Computed values

Compound	Symmetry	Case	Method	Remark	Result
YRu3P4	#11	nonmagnetic calculation	r2SCAN+rVV10	-	E_form -0.88 eV per atom
(10-2)-oriented Ni2BeSi surface	#4	nonmagnetic calculation	r2SCAN meta-GGA	-	electron work function 4.98 eV
ZnMnO2	Pca21	-	r2SCAN+U	-	E_form -1.83 eV per atom
ThNI	Pmmn	-	G0W0 with the Bethe-Salpeter equation (from r2SCAN)	estimated for the indirect exciton, with the direct one at 4.34 eV	calculated optical energy gap from BSE on top of G0W0 4.05 eV
CuPt2ScO6	Cmmm	-	r2SCAN meta-GGA	-	E_form -1.37 eV per atom
SrAlSbO4	#14	-	r2SCAN meta-GGA	-	calculated minimum vertical gap between the valence and conduction bands 2.34 eV
BaYAuSe3	#11	-	r2SCAN+rVV10	-	elastic shear modulus 24 GPa; Young's modulus (Y) 62 GPa
TlCu3O6	Cmmm	-	HSE06 hybrid DFT	-	mean AM spin splitting at the HSE06 level 0.067 eV
Sn5C	#10	-	r2SCAN meta-GGA	-	mean atomic volume 32.1 Å^3/atom
NiSb2Te5	#1	-	r2SCAN+rVV10	-	magnetization M 0.00 μB/atom
Sr3BiMnFeSb2O12	#9	-	r2SCAN meta-GGA	-	magnetization M 0.00 μB/atom
Y6B	#63	-	r2SCAN meta-GGA	-	maximum atomic magnetic moment μ_max 0.29 μB; Js 0.00 T; absolute value of the spin polarization at EF 0.00 %; energy of the lowest non-ferromagnetic order relative to the ferromagnetic state -177 meV per magnetic atom
Nb2InSn	#187	-	r2SCAN meta-GGA	-	density 8.70 g cm⁻³; formation energy with respect to competing phases 188 meV per atom; cohesive energy per atom 4.62 eV per atom; DOS(EF) 0.53 per eV per atom
LiTaMnH6	F-43m	double counting: fixed, bands: pbesol, kelvin: 600	PBEsol+DMFT at 600 K with a fixed double counting	-	magnetic-ion contribution to the states at the poorer edge of the DMFT gap (0 if there is no gap or a wide band sets it) 0.00 %
K2MnTe2	#72	-	r2SCAN+rVV10	-	B0 21 GPa
ScTi3N5	#8	-	r2SCAN meta-GGA	-	density 4.18 g cm⁻³; formation energy with respect to competing phases 79 meV per atom; cohesive energy per atom 6.40 eV per atom
SrPbLa2Ni2Ru2O12	#2	-	r2SCAN meta-GGA	-	calculated Eg 1.14 eV
ZnFe2GeN4	R-3m	-	r2SCAN meta-GGA	-	magnetization M 0.00 μB/atom
BaCaS2	P4/n	-	r2SCAN meta-GGA	-	magnetization M 0.00 μB/atom
(11-20)-oriented As2TeSe2 surface	#160	-	r2SCAN+D4	-	surface energy 0.41 J m-2
Li6Mg7HfP8	#216	-	r2SCANh	-	calculated Eg^SOC 2.39 eV; density 2.47 g cm⁻³; formation energy with respect to competing phases 69 meV per atom
LiSrP	#62	-	r2SCAN meta-GGA	-	density 3.20 g cm⁻³; formation energy with respect to competing phases 6 meV per atom; cohesive energy per atom 3.40 eV per atom
Cu3Co6Se8	R-3m	-	r2SCAN meta-GGA	-	mean atomic volume 19.2 Å^3/atom
ThCo2Si2	I4/mmm	no spin	r2SCAN meta-GGA	-	E_form -0.70 eV per atom